Calculated properties

According to r²SCAN, kyawthuite (BiSbO4) [#15] has a BTE-calculated LTC along the a axis at 300 K using r2SCAN of 8.52 W/mK, a BTE-calculated b-direction phonon thermal conductivity κ_ph at 300 K in r2SCAN of 6.91 W/mK, a c-axis κ_lat at 300 K from first-principles Boltzmann transport (r²SCAN) of 9.54 W/mK, a Λ_50 at 300 K (phonon BTE, r2SCAN) of 33.8 nm, an average LTC at 300 K excluding isotope scattering, from r2SCAN Boltzmann transport calculations of 7.95 W/mK and a four-phonon contribution to the total scattering rate of heat-carrying phonons at 300 K (BTE, r2SCAN) of 8.3 %.

According to r²SCAN, CoNiPt2 [P4/mmm] has a formation energy per atom of -0.13 eV atom⁻¹.

At the r²SCAN+rVV10 level, tetragonal MgGa2Te4 [#82] shows a shear modulus of 17 GPa and a tensile modulus of 44 GPa.

At the derived from Eliashberg theory (on r²SCAN's linear response, with PBEsol's spin-orbit correction) level, rhombohedral Sc2SbS [#166] (spin-orbit: if heavy) shows a thermodynamic critical magnetic field at 0 K of 7 mT.